Simulation summary

| compound | system | method | remark | result |
|---|---|---|---|---|
| HF₂⁻-mediated In–O bond scission in the In₂O₃ model cluster In(OH)₂(H₂O)-OIn(OH)₂(H₂O) in water | 3 added explicit waters, c(etchant) = 1 mol/L, via initial addition of the new group to the metal | ωB97M-V/SMD//B3LYP-D4 | this method missed its lab check; the change with temperature is unreliable; the metal has fewer neighbors than in many solids, so may react far more easily than its film; the metal may hold too few waters; ωB97M-V's barriers on metals are below measured ones; forms with a further bridge, which can be much lower, were left out | Gibbs energy barrier at 80 °C (largest rise from the reactants or any minimum reached first) 35.2 kJ/mol; log10 of the Eyring rate per bond in s⁻¹ (80 °C, 1 mol/L of etchant) 7.7 |
| aqueous cleavage of the Ti-N bond of Ti(NH2)3-NHTi(NH2)3 (a cluster model of a nitrogen-rich nitride of Ti) by HF with H3O⁺ | reactants plus 3 explicit H2O, preformed etchant complex conc. 1 M, incoming group attaches to the metal first | ωB97M-V/SMD//B3LYP-D4 | this method missed its lab check; the change with temperature is unreliable; the vibrations don't confirm a saddle; a lower path may exist; the metal has fewer neighbors than in many solids, so may react far more easily than its film; the metal may hold too few waters; ωB97M-V's barriers on metals are below measured ones; forms with a further bridge, which can be much lower, were left out | Gibbs energy barrier at 80 °C (largest rise from the reactants or any minimum reached first) 125.2 kJ/mol; log10 of the Eyring rate per bond in s⁻¹ (80 °C, 1 mol/L of preassociated etchant) -5.6 |
| aqueous-phase, H₂PO₄⁻-mediated Si–N hydrolysis of the SiN_x cluster model Si(OH)₃-NH₂ | 1 M etchant, 3 more waters treated explicitly, associative channel | ωB97M-V/SMD//B3LYP-D4 | this method missed its lab check; the change with temperature is unreliable; ωB97M-V's Si-N barriers are far below those from measured etch rates | Gibbs energy barrier at 80 °C (largest rise from the reactants or any minimum reached first) 33.8 kJ/mol; log10 of the Eyring rate per bond in s⁻¹ (80 °C, 1 mol/L of etchant) 7.9; Gibbs energy barrier at 160 °C (largest rise from the reactants or any minimum reached first) 49.8 kJ/mol; log10 of the Eyring rate per bond in s⁻¹ (160 °C, 1 mol/L of etchant) 6.9 |
| aqueous F⁻ attack on cluster-modeled low-k organosilicate (SiF₃-CH₃) with Si-C bond rupture | 1 M etchant, 4 more waters treated explicitly, associative channel | ωB97M-V/SMD//B3LYP-D4 | this method missed its lab check; the change with temperature is unreliable | Gibbs energy barrier at 80 °C (largest rise from the reactants or any minimum reached first) 127.8 kJ/mol; log10 of the Eyring rate per bond in s⁻¹ (80 °C, 1 mol/L of etchant) -6.0 |